crystal, space group, case, functional, remark, result, lab value
W2Se3S, Cm, -, rev-vdW-DF2, -, volume 20 Å³ per atom, -
CdMn2ZnTe4, R3m, -0.8% uniaxial strain along [11-20], DFT (PBE), doubtful: the gap is so narrow that the bands may be inverted, electron effective mass 0.82 m0, -
Ge2PbSi, "P-4m2, #115", -, PET-OMat-S (machine-learned potential), -, formation energy per atom 0.2 eV atom⁻¹, -
2H-zinc sulfide, -, -, DFT (PBEsol), -, calculated electronic band gap 1.9 eV, "band gap 3.91 eV (2H, 2 K, gap at Gamma)"
Pt3Se5Te, "Cm, #8", -1.6% (010) biaxial strain, PBE+D3(BJ), -, cell length a 11.58 Å; b lattice parameter 3.860 Å; cell length c 8.070 Å; ρ 10.21 g cm⁻³; mean nearest-neighbour distance 2.530 Å; shortest Te–neighbor distance in the first coordination shell 2.629 Å, -
InO2Sb, "R-3m, #166", -, DFT (PBE), doubtful, electronic DOS in a window of about ±0.2 eV centered on the Fermi energy 0.067 states/eV per atom, -
CGePb2, "P6_3mc, #186", -, PET-OMat-S (machine-learned potential), -, formation energy per atom 1.0 eV atom⁻¹, -
MgO2Sn, "Pm, #6", at 5 GPa, HSE06@PBE, -, calculated direct band gap 2.071 eV, -
CuAu-ordered GaAlN2, P-4m2, -, RPBE, doubtful: it includes the strain energy of another functional's geometry, formation energy per atom -0.7 eV atom⁻¹, -
Al3As2Sb, "P3m1, #156", -, B3PW91, -, calculated electronic band gap 1.9 eV, -
AlBiO4, P3121, -, DFT (PBEsol), doubtful: it includes the strain energy of another functional's geometry, formation energy per atom -1.5 eV atom⁻¹, -
BiGeInTe4, -, "nanosheet, in-plane ε_xx = ε_yy = +0.5%", PBE0, doubtful, electron affinity 4.2 eV, -